DFT results

Within a mean-field microkinetic model on r2SCAN+rVV10//rev-vdW-DF2 (worse than guessing on published processes), the MoH2(EtCp)2/HCOOH thermal ALD process for Mo on Mo(110) (doses: 10 Pa for 2 s then 100 Pa for 10 s, with 5 s purges) (remark: this model missed its lab check; the precursor already loosens a ligand as it lands; the model has no sink for the precursor's carbon, so any that stays limits growth; saturation is unsure, as dense layers rebuild the surface; no growth of Mo, with solid C favoured; that may be false, as this functional puts deposition too far uphill) is found to have a net Mo growth per cycle (100 °C) of 0.00 atoms/nm², a net Mo growth per cycle (200 °C) of 0.00 atoms/nm² and a net Mo growth per cycle (300 °C) of 0.00 atoms/nm².